Task: estimate the GGA-PBEsol result for GeSi4C5 in R3m (at 10 GPa).
Answer: mean atomic volume 10.4 Å³ per atom

Task: estimate the GGA-PBEsol result for W₂TaCN₂ in P3m1, no. 156.
Answer: mean atomic volume 10.4 Å³ per atom

Q: What does GGA-PBEsol give for Mg2HgSeTe2 in I-4m2 (+1.2% biaxial strain in the (001) plane)?
A: The mean atomic volume is 31.3 Å³ per atom.

Q: What does PBE+D3(BJ) give for Zr₂S₃Se in P-3m1, no. 164?
A: The mean atomic volume is 22.4 Å³ per atom.